DFT results

With RPBE, we obtain for B4 Nb2 Ta1 (space group Immm) (remark: +0.45 eV on another face) a relative adsorption energy E_ad(H) − E_ad(OH) at the RPBE level of 0.75 eV.